Simulation summary

formula, space group, functional, remark, heat of formation [eV atom⁻¹]
Ge2SbGaTe5, P3m1, PET-MAD-S 1.6 (machine-learned potential), doubtful: it includes the strain energy of another functional's geometry, -0.11
nickel germanide, Pmmn, PBE, -, -0.21